DFT results

| Compound | Symmetry | Theory | Result |
|---|---|---|---|
| Bi3O4Br | P4/mmm | PBEsol | single-crystal elastic constant C33 74.78 GPa; single-crystal elastic constant C44 24.17 GPa; median optical transition energy E_med 5.589 eV; Hill-averaged Poisson ratio 0.279; isotropic aggregate VP 3.560 km/s; vt (polycrystal) 1.970 km/s |
| tetragonal Sc-Rh-Ga compound ScRhGa5 | P4/mmm | PBEsol | single-crystal elastic constant C33 177.9 GPa; single-crystal elastic constant C44 49.04 GPa; Hill-averaged Poisson ratio 0.306; isotropic aggregate VP 4.818 km/s; vt (polycrystal) 2.546 km/s; Debye temperature ΘD from the average sound velocity 332.6 K |